crystal, symmetry, case, method, remark, result
Ru dissolved interstitially in a-SiCN:H with 21% H, -, "0 charge state, average over supercells", DFT-r2SCAN, the glass is a bond-switching model; an electronic state is unsure, Bader charge of ruthenium (Ru) at the saddle point of the diffusion hop -0.26 e; saddle-point net spin moment for migration 1 Bohr magnetons; first-neighbor distance of Ru at the saddle point for migration 1.83 Å; elastic strain energy of the glass network at the migration transition state 1.36 eV
bare (110)-oriented molybdenum surface, -, "Cl atom (in ClMo; bonded to Mo) of reacted MoCl5 (split into ClMo (on Mo) and 4 × Cl (on Mo)), at a coverage of 0.89/nm²", r²SCAN+rVV10, other products may be lower, "bond distance R(Cl–Mo) 2.31 Å; height along the surface normal, measured from the adsorbate-free slab's topmost heavy atom 4.1 Å"
amorphous indium-gallium oxide (1:1 In:Ga), -, "O atom (bonded to 2 In and 1 Ga; 3.29 Å from the defect) at interstitial H (charge +1; as a hydroxyl; nearest metals In at 2.6 Å, Ga at 2.8 Å, In at 2.8 Å, Ga at 3.0 Å and Ga at 3.0 Å)", HSE06 on r²SCAN geometries, such values missed their lab check; a learned potential made the glass, ¹⁷O quadrupole coupling constant (C_Q) 5.89 MHz
C interstitial at the Σ5 (210)[001] symmetric tilt GB of CsCl-structured NiAl, -, solute coverage of 1.36 nm⁻², r²SCAN + Landauer transport, this method missed its lab check on pure metals' clean boundaries; may not be converged, added area-specific resistance vs. the undoped boundary -0.055 fΩ m²; AR 0.762 fΩ m²; mean electron reflection probability 43.7 %; specific Landauer conductance (per unit area) 0.5730 ×10¹⁵ S/m²
Ti3O, P-31c, -, RPBE//rev-vdW-DF2, not checked against measurements, enthalpy of formation at 298 K from solid Ti and O2 gas at 1 bar (harmonic approximation) -1.285 eV/atom
C54 TiSi2, Fddd, with a the shortest axis and c the longest, PBEsol + Boltzmann transport, the same calculation in r2SCAN missed its lab check, "electrical resistivity due to phonon scattering at 673 K, current along a 25.1 μΩ-cm; ρb(673 K), phonon-limited 28.1 μΩ-cm; ρc(673 K), phonon-limited 28.7 μΩ-cm; direction-averaged phonon-limited resistivity at 673 K 27.2 μΩ-cm"
Ge(100) (2×1) reconstructed surface with every dimer atom capped by one H, -, "reaction Ge-H* + SiH4 → Ge-SiH3* + H2, surface cell area 1.28 nm²", r²SCAN+rVV10, other bonds change too, H-H separation at the saddle point (bond formed in the reaction) 0.83 Å; dTS(Si–Ge) of the bond formed in the reaction 3.78 Å; Ge–H separation at the saddle point for the bond that breaks 2.19 Å; Si–H separation at the saddle point for the bond that breaks 1.93 Å; lower limit of the transition-state imaginary frequency 398 cm-1; ZPE correction to ETS (reference: separated reactants) 0.02 eV
F⁻-mediated splitting of GeCl3-OGeH3 (GeO2 model cluster) at its Ge–O bond under aqueous conditions, -, "3 additional explicit waters, etchant concentration 1 mol/L, associative mechanism, alternative to the lowest-energy path located", r²SCAN-D4/SMD//B3LYP-D4, this method missed its lab check, Gibbs free energy barrier at 25 °C (largest rise from the reactants or any preceding minimum) 49.6 kJ mol⁻¹
Σ53 (720)[001] symmetric tilt grain boundary in fcc Al, -, -, DFT-PBEsol, the same calculation in r2SCAN missed its lab check, GB energy 0.569 J/m²
"AlCl3 on the 2×1 Si(100) surface, each dimer half OH- and half H-terminated, with the OH ends all on one side of the row", -, molecularly adsorbed at 0.85 per nm², r²SCAN+rVV10, -, "shortest interfacial Al-O bond, adsorbate Al to substrate O 1.84 Å; shortest H···Cl hydrogen-bond distance (surface O-H donor) 2.37 Å; largest Δd(Al-Cl) on adsorption 0.073 Å"
amorphous Al2O3, -, "one N2 molecule, at one cell's lowest site, centred 2.38 Å from the nearest atom of the undisturbed glass, closest contact N to Al 2.24 Å", rev-vdW-DF2 on r²SCAN+rVV10 geometries, "not checked against measurements; a learned potential made the glass; for the intact gas, which may also react with the glass", "solution energy (relative to the free gas, negative if bound) 0.70 eV"
hydrogenated amorphous SiC with 42 atomic percent hydrogen (simulated as Si40C44H60), -, "reaction Si-Si + HF → Si-F + H-Si of one molecule with one Si-Si bond, at a representative 2.4 Å Si–Si bond, attacked Si coordinated by 1 H, 1 C and 2 Si, leaving Si by 3 C and 1 Si at 89°, 111° and 119° to the bond", transition-state theory on r²SCAN+rVV10, not checked against measurements; the glass is a bond-switching model; other bonds change too; the highest of 2 saddles; no tunnelling or back reaction, "log10 of the frequency factor in s⁻¹ at 900 °C, zero-point term included 12.7"
"(010)-oriented 180° domain boundary in polar orthorhombic HfO2, space group Pca2_1", -, "tetragonal pattern retained, polar layers in registry, εa = +3% and εb = 0% normal to the polar axis", r²SCAN+rVV10, not checked against measurements, "computed band gap (of a single domain, on the supercell's k-mesh) 4.99 eV; computed band gap (with the walls, on the supercell's k-mesh) 4.71 eV; valence band maximum relative to that of a single domain 0.31 eV; ΔEc relative to a single domain 0.04 eV"
"H_i defect in amorphous In-Ga-Zn oxide, cation ratio In:Ga:Zn = 1:1:4", -, "q = -1, H attached to an O that binds Zn at 2.02 Å, Zn at 2.14 Å and In at 2.16 Å, with the second-nearest O 1.86 Å from H", DFT-r2SCAN, a learned potential made the glass; this method's wavenumbers just missed their lab check, "ω(O-H), harmonic stretch 3345 cm-1; bond length d(O-H) 0.984 Å; QB(H) 0.60 e"
F⁻-mediated splitting of Si(OH)3-OSiH3 (SiO2 model cluster) at its Si–O bond under aqueous conditions, -, "2 additional explicit H₂O, etchant at 1 mol L⁻¹, associative reaction path", B3LYP-D4/C-PCM, this method missed its lab check, Gibbs free energy increase at 25 °C between the two points that define the ωB97M-V barrier 66.8 kJ mol⁻¹
"layered hexagonal Al0.67Sc0.33N doped with 8.33 cat% Lu, held flat", -, "zero stress, one Al28Sc16Lu4N48 special quasirandom structure (SQS)", r²SCAN+rVV10, not checked against measurements, unit-cell dimension a 3.477 Å; unit-cell edge c 4.352 Å